Relaxed structures from a DFT study of these cases:
- atomic S on the Si/Ti-terminated TiSi(210) surface; axes b < c < a, 1.0 S atoms/nm²
- subsurface interstitial S under the Si/Ti-terminated TiSi(210) surface; axes b < c < a, 1.0 S atoms/nm²
- inward diffusion of S at the Si/Ti-terminated TiSi(210) surface; axes b < c < a, 1.0 S atoms/nm²
- outward diffusion of S at the Si/Ti-terminated TiSi(210) surface; axes b < c < a, 1.0 S atoms/nm²
- the transition state for diffusion of S into the Si/Ti-terminated TiSi(210) surface; axes b < c < a, 1.0 S atoms/nm²

They can include metastable forms, forms that only their symmetry keeps from distorting, and reference structures, such as a clean host or a free molecule. Many lattices were held, and may come from another functional. Learned potentials proposed many of the starting structures, and made any amorphous part.

A slab (1 S, 40 Si and 40 Ti atoms), relaxed in rev-vdW-DF2 with the first 24 atoms held:
81
Lattice="10.9641 0 0 -4.5495 8.8918 0 0 0 24" pbc="T T F"
Si 2.249 3.132 5.5
Si 7.063 4.437 5.5
Si -0.026 7.578 5.5
Si 4.788 8.883 5.5
Ti 0.701 1.08 5.642
Ti 4.493 4.382 5.642
Ti -1.574 5.526 5.642
Ti 2.218 8.828 5.642
Ti 3.853 1.25 6.136
Ti 8.75 2.393 6.136
Ti 1.578 5.696 6.136
Ti 6.475 6.839 6.136
Si 6.18 2.338 6.278
Si 0.03 3.644 6.278
Si 3.905 6.785 6.278
Si -2.245 8.089 6.278
Si -0.157 1.901 7.926
Si 4.657 3.206 7.926
Si -2.432 6.347 7.926
Si 2.382 7.652 7.926
Ti 2.087 3.151 8.068
Ti 6.984 4.295 8.068
Ti -0.188 7.597 8.068
Ti 4.709 8.741 8.068
Ti 1.442 0.029 8.575
Ti 6.351 1.151 8.571
Ti -0.832 4.474 8.58
Ti 4.077 5.596 8.57
Si 3.77 1.112 8.695
Si 8.592 2.408 8.7
Si 1.495 5.558 8.696
Si 6.317 6.852 8.698
Si 8.406 0.677 10.361
Si 2.261 1.978 10.367
Si 6.135 5.122 10.364
Si -0.013 6.421 10.368
Ti -0.314 1.919 10.502
Ti 4.586 3.066 10.489
Ti -2.589 6.368 10.498
Ti 2.308 7.512 10.492
Ti 7.749 3.238 10.98
Ti 1.682 4.388 10.97
Ti 5.471 7.691 10.968
Ti -0.594 8.832 10.969
Si 6.196 1.196 11.141
Si 3.924 5.641 11.138
Si -3.164 8.774 11.143
Si -0.883 4.318 11.153
Si -0.133 0.772 12.778
Si 3.749 3.88 12.751
Si -2.417 5.204 12.752
Si 1.475 8.33 12.754
Ti 8.249 0.723 12.95
Ti 2.199 1.82 12.956
Ti 5.966 5.159 12.954
Ti -0.083 6.27 12.963
Ti 5.338 2.001 13.439
Ti 3.065 6.441 13.433
Ti -3 7.586 13.428
Ti -0.748 3.146 13.468
Si 1.537 4.345 13.54
Si 5.367 7.603 13.524
Si -0.733 8.795 13.538
Si 7.629 3.152 13.564
Ti -0.232 0.655 15.32
Ti 3.614 3.928 15.261
Ti -2.513 5.136 15.251
Si 3.885 8.337 15.335
Ti 1.326 8.373 15.262
Si 1.338 2.752 15.413
Si 6.184 3.929 15.443
Si -0.959 7.195 15.439
Ti 2.953 0.849 15.68
Ti 0.723 5.329 15.684
Ti 5.613 6.368 15.67
Ti 7.894 1.922 15.763
Si 5.254 1.844 16.11
Si 3.008 6.293 16.117
Si -3.201 7.667 16.103
Si -0.897 3.409 16.163
S 9.684 1.632 17.371

A slab (1 S, 40 Si and 40 Ti atoms), relaxed in rev-vdW-DF2 with the first 24 atoms held:
81
Lattice="10.9641 0 0 -4.5495 8.8918 0 0 0 24" pbc="T T F"
Si 2.249 3.132 5.5
Si 7.063 4.437 5.5
Si -0.026 7.578 5.5
Si 4.788 8.883 5.5
Ti 0.701 1.08 5.642
Ti 4.493 4.382 5.642
Ti -1.574 5.526 5.642
Ti 2.218 8.828 5.642
Ti 3.853 1.25 6.136
Ti 8.75 2.393 6.136
Ti 1.578 5.696 6.136
Ti 6.475 6.839 6.136
Si 6.18 2.338 6.278
Si 0.03 3.644 6.278
Si 3.905 6.785 6.278
Si -2.245 8.089 6.278
Si -0.157 1.901 7.926
Si 4.657 3.206 7.926
Si -2.432 6.347 7.926
Si 2.382 7.652 7.926
Ti 2.087 3.151 8.068
Ti 6.984 4.295 8.068
Ti -0.188 7.597 8.068
Ti 4.709 8.741 8.068
Ti 1.442 0.029 8.575
Ti 6.351 1.151 8.574
Ti -0.832 4.473 8.581
Ti 4.076 5.596 8.573
Si 3.769 1.114 8.693
Si 8.591 2.406 8.699
Si 1.496 5.557 8.696
Si 6.317 6.852 8.699
Si 8.409 0.678 10.368
Si 2.261 1.98 10.364
Si 6.134 5.122 10.366
Si -0.014 6.421 10.362
Ti -0.315 1.925 10.497
Ti 4.585 3.065 10.492
Ti -2.589 6.364 10.502
Ti 2.31 7.51 10.489
Ti 7.751 3.242 10.977
Ti 1.677 4.389 10.975
Ti 5.475 7.687 10.971
Ti -0.593 8.833 10.959
Si 6.199 1.195 11.143
Si 3.921 5.639 11.143
Si -3.164 8.774 11.137
Si -0.892 4.327 11.155
Si 1.476 8.32 12.749
Si -0.147 0.772 12.762
Si 3.749 3.878 12.755
Si -2.419 5.219 12.787
Ti 8.242 0.711 12.965
Ti 2.189 1.821 12.958
Ti 5.964 5.156 12.957
Ti -0.085 6.263 12.95
Ti 5.34 1.997 13.441
Ti 3.065 6.444 13.441
Ti -3.014 7.605 13.423
Si 7.634 3.15 13.545
Ti -0.732 3.173 13.46
Si 5.362 7.591 13.533
Si -0.732 8.801 13.517
Si 1.547 4.357 13.55
Ti -0.154 0.577 15.274
Ti 3.624 3.908 15.267
Ti -2.42 5.052 15.325
Si -0.943 7.207 15.348
Ti 1.347 8.366 15.256
Si 1.356 2.704 15.392
Si 6.206 3.907 15.44
Si 3.936 8.345 15.436
Ti 2.95 0.807 15.687
Ti 7.816 1.856 15.669
Ti 0.668 5.266 15.738
Ti 5.614 6.342 15.676
Si 5.234 1.822 16.114
Si -0.926 2.975 16.102
Si 2.991 6.265 16.111
Si -3.165 7.604 16.099
S -0.963 4.719 17.409

A slab (1 S, 40 Si and 40 Ti atoms), relaxed in rev-vdW-DF2 with the first 24 atoms held:
81
Lattice="10.9641 0 0 -4.5495 8.8918 0 0 0 24" pbc="T T F"
Si 2.249 3.132 5.5
Si 7.063 4.437 5.5
Si -0.026 7.578 5.5
Si 4.788 8.883 5.5
Ti 0.701 1.08 5.642
Ti 4.493 4.382 5.642
Ti -1.574 5.526 5.642
Ti 2.218 8.828 5.642
Ti 3.853 1.25 6.136
Ti 8.75 2.393 6.136
Ti 1.578 5.696 6.136
Ti 6.475 6.839 6.136
Si 6.18 2.338 6.278
Si 0.03 3.644 6.278
Si 3.905 6.785 6.278
Si -2.245 8.089 6.278
Si -0.157 1.901 7.926
Si 4.657 3.206 7.926
Si -2.432 6.347 7.926
Si 2.382 7.652 7.926
Ti 2.087 3.151 8.068
Ti 6.984 4.295 8.068
Ti -0.188 7.597 8.068
Ti 4.709 8.741 8.068
Ti 1.442 0.029 8.562
Ti 6.346 1.152 8.585
Ti -0.83 4.477 8.577
Ti 4.072 5.596 8.583
Si 3.778 1.103 8.703
Si 8.587 2.408 8.691
Si 1.497 5.561 8.715
Si 6.314 6.849 8.694
Si 2.259 1.979 10.332
Si 8.396 0.686 10.363
Si 6.131 5.123 10.366
Si -0.01 6.437 10.393
Ti -0.318 1.936 10.464
Ti 4.579 3.073 10.505
Ti -2.586 6.359 10.485
Ti 2.315 7.517 10.503
Ti 7.755 3.243 10.972
Ti 1.691 4.386 11.011
Ti 5.453 7.685 10.954
Ti -0.611 8.841 11.023
Si -0.863 4.32 11.139
Si -3.183 8.774 11.111
Si 6.186 1.201 11.166
Si 3.922 5.64 11.163
Si -0.23 0.781 12.677
Si -2.387 5.156 12.737
Si 3.769 3.89 12.802
Si 1.502 8.318 12.779
Ti 2.173 1.873 12.879
Ti 8.221 0.73 12.962
Ti 5.978 5.16 12.962
Ti -0.087 6.281 13.028
Ti -3.072 7.475 13.308
Ti 5.355 2.007 13.503
Ti -0.706 3.157 13.461
Si 7.65 3.154 13.541
Ti 3.071 6.444 13.476
Si 5.334 7.609 13.532
Si 1.567 4.347 13.62
Si -0.65 8.764 13.631
S 1.809 0.39 14.609
Ti -0.323 0.739 15.284
Ti 3.685 3.943 15.333
Ti -2.41 5.131 15.254
Ti 1.33 8.402 15.319
Si 6.275 3.988 15.435
Si 3.896 8.36 15.425
Si -0.881 7.185 15.65
Ti 7.98 1.947 15.681
Si 1.397 2.861 15.738
Ti 5.621 6.393 15.688
Ti 0.727 5.325 15.753
Ti 3.241 0.966 16.177
Si 5.478 1.925 16.209
Si -0.879 3.261 16.169
Si 3.019 6.293 16.165
Si -3.145 7.492 16.328

A slab (1 S, 40 Si and 40 Ti atoms), relaxed in rev-vdW-DF2 with the first 24 atoms held:
81
Lattice="10.9641 0 0 -4.5495 8.8918 0 0 0 24" pbc="T T F"
Si 2.249 3.132 5.5
Si 7.063 4.437 5.5
Si -0.026 7.578 5.5
Si 4.788 8.883 5.5
Ti 0.701 1.08 5.642
Ti 4.493 4.382 5.642
Ti -1.574 5.526 5.642
Ti 2.218 8.828 5.642
Ti 3.853 1.25 6.136
Ti 8.75 2.393 6.136
Ti 1.578 5.696 6.136
Ti 6.475 6.839 6.136
Si 6.18 2.338 6.278
Si 0.03 3.644 6.278
Si 3.905 6.785 6.278
Si -2.245 8.089 6.278
Si -0.157 1.901 7.926
Si 4.657 3.206 7.926
Si -2.432 6.347 7.926
Si 2.382 7.652 7.926
Ti 2.087 3.151 8.068
Ti 6.984 4.295 8.068
Ti -0.188 7.597 8.068
Ti 4.709 8.741 8.068
Ti 1.437 0.022 8.589
Ti 6.361 1.152 8.592
Ti -0.828 4.479 8.591
Ti 4.075 5.594 8.584
Si 3.767 1.123 8.67
Si 8.595 2.411 8.709
Si 1.519 5.54 8.693
Si 6.292 6.848 8.688
Si 0.05 6.37 10.336
Si 8.444 0.673 10.384
Si 2.277 2.004 10.378
Si 6.11 5.105 10.377
Ti -2.677 6.368 10.425
Ti -0.306 1.934 10.512
Ti 4.604 3.046 10.503
Ti 2.328 7.515 10.521
Ti 4.07 0.027 10.912
Ti 7.778 3.263 11.006
Ti 1.7 4.387 11.022
Ti 5.494 7.673 10.999
Si -3.22 8.863 11.149
Si 6.268 1.22 11.178
Si -0.855 4.305 11.17
Si 3.926 5.632 11.174
S -1.52 7.3 12.185
Si -0.139 0.773 12.829
Si 3.795 3.846 12.785
Si -2.4 5.116 12.827
Si 1.55 8.336 12.814
Ti 8.268 0.716 12.997
Ti 2.219 1.779 12.992
Ti 5.99 5.155 12.998
Ti 0.169 6.154 13.161
Ti 5.383 1.995 13.479
Ti -0.71 3.16 13.485
Ti 3.075 6.395 13.496
Si 7.653 3.116 13.607
Si 1.628 4.222 13.635
Si 5.305 7.585 13.584
Ti -3.156 7.583 13.744
Si -0.643 8.865 13.705
Ti -0.181 0.587 15.348
Ti 3.65 3.878 15.316
Ti -2.443 5.059 15.348
Ti 1.353 8.31 15.333
Si 1.356 2.674 15.532
Si 6.222 3.898 15.508
Si 3.931 8.334 15.51
Si -0.926 7.135 15.639
Ti 7.899 1.879 15.749
Ti 5.65 6.344 15.745
Ti 2.963 0.774 15.814
Ti 0.73 5.227 15.778
Si 5.28 1.806 16.155
Si -0.895 3.154 16.155
Si 3.025 6.238 16.172
Si -3.181 7.611 16.355

A slab (1 S, 40 Si and 40 Ti atoms), relaxed in rev-vdW-DF2 with the first 24 atoms held:
81
Lattice="10.9641 0 0 -4.5495 8.8918 0 0 0 24" pbc="T T F"
Si 2.249 3.132 5.5
Si 7.063 4.437 5.5
Si -0.026 7.578 5.5
Si 4.788 8.883 5.5
Ti 0.701 1.08 5.642
Ti 4.493 4.382 5.642
Ti -1.574 5.526 5.642
Ti 2.218 8.828 5.642
Ti 3.853 1.25 6.136
Ti 8.75 2.393 6.136
Ti 1.578 5.696 6.136
Ti 6.475 6.839 6.136
Si 6.18 2.338 6.278
Si 0.03 3.644 6.278
Si 3.905 6.785 6.278
Si -2.245 8.089 6.278
Si -0.157 1.901 7.926
Si 4.657 3.206 7.926
Si -2.432 6.347 7.926
Si 2.382 7.652 7.926
Ti 2.087 3.151 8.068
Ti 6.984 4.295 8.068
Ti -0.188 7.597 8.068
Ti 4.709 8.741 8.068
Ti 1.444 0.029 8.582
Ti 6.35 1.153 8.586
Ti -0.83 4.477 8.574
Ti 4.074 5.599 8.566
Si 3.771 1.112 8.702
Si 8.595 2.401 8.687
Si 1.494 5.56 8.7
Si 6.314 6.863 8.7
Si 6.127 5.124 10.333
Si 8.406 0.677 10.368
Si 2.264 1.979 10.375
Si -0.016 6.427 10.373
Ti -0.308 1.914 10.498
Ti 4.588 3.069 10.492
Ti -2.592 6.366 10.495
Ti 2.301 7.52 10.504
Ti 7.752 3.254 10.926
Ti 1.687 4.389 10.982
Ti 5.473 7.684 11.001
Ti -0.594 8.841 10.99
Si -0.88 4.322 11.136
Si 3.915 5.65 11.134
Si 6.199 1.201 11.168
Si -3.164 8.769 11.15
Si 3.72 3.882 12.744
Si -0.149 0.747 12.773
Si -2.399 5.212 12.764
Si 1.455 8.322 12.779
Ti 5.98 5.19 12.886
Ti 8.237 0.655 12.97
Ti 2.184 1.809 12.974
Ti -0.083 6.261 12.972
Ti -0.7 3.142 13.426
Si 7.74 3.069 13.401
Ti 3.061 6.448 13.443
Ti -3.016 7.598 13.439
Ti 5.34 2.018 13.513
Si 1.541 4.35 13.557
Si 5.364 7.577 13.615
Si -0.741 8.791 13.575
S 6.097 3.957 14.934
Ti -0.202 0.643 15.289
Ti 3.642 3.904 15.306
Ti 8.367 5.002 15.284
Ti 1.311 8.361 15.301
Si 1.322 2.728 15.447
Si -1.008 7.13 15.434
Si 3.911 8.396 15.511
Ti 2.913 0.788 15.728
Ti 7.757 2.024 15.685
Ti 0.667 5.259 15.708
Ti 5.583 6.217 15.757
Si -0.932 3.174 16.092
Si 2.958 6.29 16.119
Si -3.248 7.611 16.108
Si 5.184 1.744 16.287
Si 6.351 3.954 17.167

A slab (1 S, 40 Si and 40 Ti atoms), relaxed in rev-vdW-DF2 with the first 24 atoms held:
81
Lattice="10.9641 0 0 -4.5495 8.8918 0 0 0 24" pbc="T T F"
Si 2.249 3.132 5.5
Si 7.063 4.437 5.5
Si -0.026 7.578 5.5
Si 4.788 8.883 5.5
Ti 0.701 1.08 5.642
Ti 4.493 4.382 5.642
Ti -1.574 5.526 5.642
Ti 2.218 8.828 5.642
Ti 3.853 1.25 6.136
Ti 8.75 2.393 6.136
Ti 1.578 5.696 6.136
Ti 6.475 6.839 6.136
Si 6.18 2.338 6.278
Si 0.03 3.644 6.278
Si 3.905 6.785 6.278
Si -2.245 8.089 6.278
Si -0.157 1.901 7.926
Si 4.657 3.206 7.926
Si -2.432 6.347 7.926
Si 2.382 7.652 7.926
Ti 2.087 3.151 8.068
Ti 6.984 4.295 8.068
Ti -0.188 7.597 8.068
Ti 4.709 8.741 8.068
Ti 1.443 0.031 8.576
Ti 6.345 1.151 8.554
Ti -0.83 4.474 8.578
Ti 4.077 5.601 8.59
Si 3.766 1.113 8.7
Si 8.588 2.42 8.692
Si 1.499 5.558 8.703
Si 6.317 6.855 8.713
Si 8.395 0.675 10.293
Si 2.263 1.971 10.381
Si 6.137 5.121 10.38
Si -0.008 6.416 10.373
Ti -0.314 1.903 10.498
Ti 4.572 3.079 10.495
Ti -2.582 6.347 10.498
Ti 2.309 7.51 10.494
Ti 7.747 3.222 10.996
Ti 1.697 4.387 10.994
Ti 5.475 7.707 11.017
Ti -0.596 8.821 10.979
Si 6.158 1.19 11.111
Si -0.884 4.316 11.138
Si -3.127 8.738 11.134
Si 3.929 5.653 11.174
Si -0.043 0.704 12.748
Ti 8.131 0.693 12.769
Si 3.789 3.876 12.78
Si -2.406 5.234 12.775
Si 1.445 8.302 12.759
Ti 2.23 1.81 12.994
Ti 5.982 5.174 12.983
Ti -0.056 6.233 12.972
Ti 5.368 1.978 13.46
Ti -0.661 3.234 13.458
Ti 3.084 6.482 13.492
Ti -3.006 7.603 13.503
Si 7.593 3.207 13.578
Si 1.612 4.344 13.573
Si 5.365 7.592 13.606
Si -0.718 8.775 13.563
S 9.392 1.38 14.484
Ti 3.647 3.916 15.301
Ti -2.407 5.049 15.298
Ti 1.409 8.363 15.299
Si -0.856 7.145 15.432
Ti 0.159 0.49 15.549
Si 6.201 3.968 15.484
Si 1.404 2.741 15.557
Ti 3.01 0.786 15.731
Ti 0.728 5.246 15.714
Ti 5.654 6.396 15.743
Ti 7.813 2.007 15.924
Si 3.964 8.295 15.862
Si 5.245 1.854 16.126
Si 3.001 6.221 16.2
Si -3.028 7.44 16.244
Si -0.826 3.292 16.37

A slab (1 S, 40 Si and 40 Ti atoms), relaxed in rev-vdW-DF2 with the first 24 atoms held:
81
Lattice="10.9641 0 0 -4.5495 8.8918 0 0 0 24" pbc="T T F"
Si 2.249 3.132 5.5
Si 7.063 4.437 5.5
Si -0.026 7.578 5.5
Si 4.788 8.883 5.5
Ti 0.701 1.08 5.642
Ti 4.493 4.382 5.642
Ti -1.574 5.526 5.642
Ti 2.218 8.828 5.642
Ti 3.853 1.25 6.136
Ti 8.75 2.393 6.136
Ti 1.578 5.696 6.136
Ti 6.475 6.839 6.136
Si 6.18 2.338 6.278
Si 0.03 3.644 6.278
Si 3.905 6.785 6.278
Si -2.245 8.089 6.278
Si -0.157 1.901 7.926
Si 4.657 3.206 7.926
Si -2.432 6.347 7.926
Si 2.382 7.652 7.926
Ti 2.087 3.151 8.068
Ti 6.984 4.295 8.068
Ti -0.188 7.597 8.068
Ti 4.709 8.741 8.068
Ti 1.445 0.023 8.595
Ti 6.358 1.153 8.592
Ti -0.848 4.473 8.57
Ti 4.065 5.595 8.599
Si 3.786 1.1 8.706
Si 8.592 2.409 8.71
Si 1.48 5.557 8.678
Si 6.312 6.853 8.713
Si -0.096 6.434 10.317
Si 8.437 0.703 10.399
Si 2.284 1.909 10.371
Si 6.171 5.106 10.374
Ti 2.355 7.593 10.407
Ti -0.303 1.918 10.512
Ti 4.568 3.08 10.525
Ti -2.607 6.375 10.512
Ti 1.618 4.249 10.869
Ti 7.751 3.237 11.008
Ti 5.488 7.694 11.025
Ti -0.575 8.828 11.02
Si 6.201 1.223 11.171
Si -0.924 4.32 11.162
Si 4.027 5.602 11.175
Si -3.155 8.759 11.188
S 1.853 6.131 12.11
Si -0.119 0.812 12.81
Si 3.781 3.853 12.835
Si -2.478 5.203 12.78
Si 1.467 8.434 12.84
Ti 8.264 0.72 13.023
Ti 2.208 1.838 13.004
Ti 5.938 5.179 13.015
Ti -0.223 6.24 13.12
Ti 5.351 2.019 13.504
Ti -0.739 3.187 13.49
Ti -2.976 7.613 13.495
Si 7.632 3.159 13.592
Si 5.435 7.663 13.631
Si -0.727 8.814 13.619
Si 1.573 4.25 13.716
Ti 3.233 6.515 13.832
Ti -0.168 0.67 15.347
Ti -2.442 5.105 15.306
Ti 3.631 3.961 15.357
Ti 1.374 8.381 15.358
Si 6.221 3.949 15.517
Si 1.356 2.731 15.603
Si -0.925 7.203 15.573
Si 3.965 8.42 15.635
Ti 7.915 1.953 15.746
Ti 2.995 0.846 15.773
Ti 0.717 5.309 15.8
Ti 5.622 6.385 15.777
Si 5.288 1.862 16.173
Si -0.894 3.226 16.178
Si -3.17 7.655 16.168
Si 3.012 6.301 16.392

A slab (1 S, 40 Si and 40 Ti atoms), relaxed in rev-vdW-DF2 with the first 24 atoms held:
81
Lattice="10.9641 0 0 -4.5495 8.8918 0 0 0 24" pbc="T T F"
Si 2.249 3.132 5.5
Si 7.063 4.437 5.5
Si -0.026 7.578 5.5
Si 4.788 8.883 5.5
Ti 0.701 1.08 5.642
Ti 4.493 4.382 5.642
Ti -1.574 5.526 5.642
Ti 2.218 8.828 5.642
Ti 3.853 1.25 6.136
Ti 8.75 2.393 6.136
Ti 1.578 5.696 6.136
Ti 6.475 6.839 6.136
Si 6.18 2.338 6.278
Si 0.03 3.644 6.278
Si 3.905 6.785 6.278
Si -2.245 8.089 6.278
Si -0.157 1.901 7.926
Si 4.657 3.206 7.926
Si -2.432 6.347 7.926
Si 2.382 7.652 7.926
Ti 2.087 3.151 8.068
Ti 6.984 4.295 8.068
Ti -0.188 7.597 8.068
Ti 4.709 8.741 8.068
Ti 1.439 0.029 8.577
Ti 6.348 1.151 8.578
Ti -0.83 4.478 8.574
Ti 4.073 5.594 8.576
Si 3.77 1.107 8.699
Si 8.589 2.408 8.699
Si 1.496 5.56 8.712
Si 6.314 6.852 8.697
Si 2.254 1.99 10.344
Si 8.408 0.679 10.369
Si 6.138 5.124 10.362
Si -0.017 6.437 10.375
Ti -0.315 1.931 10.499
Ti 4.593 3.062 10.475
Ti -2.592 6.379 10.497
Ti 2.308 7.521 10.499
Ti 7.745 3.238 10.982
Ti 1.665 4.395 11.025
Ti 5.47 7.69 10.974
Ti -0.605 8.848 10.999
Si -0.915 4.337 11.121
Si 3.918 5.64 11.14
Si -3.171 8.78 11.143
Si 6.195 1.187 11.151
Si 3.853 3.863 12.728
Si -0.157 0.765 12.76
Si -2.42 5.225 12.765
Si 1.452 8.32 12.773
Ti 2.208 1.859 12.898
Ti 8.23 0.706 12.965
Ti 5.989 5.164 12.952
Ti -0.109 6.281 12.964
Ti -0.724 3.198 13.426
Ti 3.026 6.414 13.433
Ti -3.027 7.607 13.446
Ti 5.357 1.976 13.459
S 1.472 4.453 13.481
Si 5.333 7.579 13.528
Si 7.646 3.153 13.557
Si -0.758 8.811 13.609
Si 1.207 2.548 15.104
Ti 3.479 3.881 15.204
Ti -0.243 0.544 15.287
Ti -2.464 5.064 15.277
Ti 1.323 8.351 15.292
Si 6.155 3.91 15.408
Si 3.884 8.358 15.436
Si -0.939 7.155 15.495
Ti 0.707 5.18 15.634
Ti 7.864 1.904 15.701
Ti 5.583 6.357 15.685
Ti 2.901 0.884 15.805
Si 5.255 1.826 16.119
Si 2.974 6.285 16.124
Si -3.188 7.588 16.128
Si -0.888 3.157 16.155
Si 1.668 3.189 17.256
